Task: estimate the PBEsol result for BaPdIn (C2/m, no. 12).
Answer: wavenumber of the lowest-lying optical phonon at the Brillouin zone centre (negative if imaginary) 39.99 1/cm

Q: What does PET-OMat-S (machine-learned potential) give for IrPd2Sn4 (R-3m, no. 166)?
A: The wavenumber of the lowest-lying optical phonon at the Brillouin zone centre (negative if imaginary) is 53.06 1/cm.

Task: estimate the PET-MAD-S 1.6 (machine-learned potential) result for NbMoGe4 (C2/m).
Answer: wavenumber of the lowest-lying optical phonon at the Brillouin zone centre (negative if imaginary) 131.2 1/cm

Q: What does PBEsol give for Ga4AlPSb4 (Imm2)?
A: The wavenumber of the lowest-lying optical phonon at the Brillouin zone centre (negative if imaginary) is 44.57 1/cm.

Task: estimate the PET-OMAD-S (machine-learned potential) result for LaSc5Al4 (P4/mmm, no. 123).
Answer: wavenumber of the lowest-lying optical phonon at the Brillouin zone centre (negative if imaginary) 53.41 1/cm

Q: What does PBEsol give for BaSrRu2O6 (I-42m)?
A: The wavenumber of the lowest-lying optical phonon at the Brillouin zone centre (negative if imaginary) is -35.58 1/cm.

Task: estimate the EAM (force field) result for CoAgAl2 (P-3m1, no. 164) (remark: doubtful: it relaxed to a cell whose proportions differ from the given one's by over 8%).
Answer: wavenumber of the lowest-lying optical phonon at the Brillouin zone centre (negative if imaginary) 57.67 1/cm

Task: estimate the PBEsol result for CaMg2Zn9 (C2/m, no. 12) (remark: doubtful: it relaxed to a cell whose proportions differ from the given one's by over 8%).
Answer: wavenumber of the lowest-lying optical phonon at the Brillouin zone centre (negative if imaginary) 76.96 1/cm

Task: estimate the MACE-MPA-0 (machine-learned potential) result for Mg2IrSi2 (P4/mbm, no. 127).
Answer: wavenumber of the lowest-lying optical phonon at the Brillouin zone centre (negative if imaginary) -56.57 1/cm

Task: estimate the PBEsol result for Sr2BeP2 (Cmc2_1, no. 36).
Answer: wavenumber of the lowest-lying optical phonon at the Brillouin zone centre (negative if imaginary) 76.75 1/cm

Task: estimate the SevenNet-l3i5 (machine-learned potential) result for Ta8Ni (I4/mmm, no. 139).
Answer: wavenumber of the lowest-lying optical phonon at the Brillouin zone centre (negative if imaginary) 56.84 1/cm

Task: estimate the SevenNet-0 (machine-learned potential) result for RhAuIn4 (P4/mmm, no. 123).
Answer: wavenumber of the lowest-lying optical phonon at the Brillouin zone centre (negative if imaginary) 56.79 1/cm

Task: estimate the PBEsol result for TiRu3Al2 (P-3m1).
Answer: wavenumber of the lowest-lying optical phonon at the Brillouin zone centre (negative if imaginary) 175.6 1/cm

Task: estimate the PET-OMat-S (machine-learned potential) result for MgRhNiIn (F-43m, no. 216).
Answer: wavenumber of the lowest-lying optical phonon at the Brillouin zone centre (negative if imaginary) 137.1 1/cm

Task: estimate the PBEsol result for Ca3Mg2Al7 (C2/m, no. 12).
Answer: wavenumber of the lowest-lying optical phonon at the Brillouin zone centre (negative if imaginary) 78.05 1/cm

Q: What does MACE-MPA-0 (machine-learned potential) give for MgSc4AgZn2 (R-3m)?
A: The wavenumber of the lowest-lying optical phonon at the Brillouin zone centre (negative if imaginary) is 60.09 1/cm.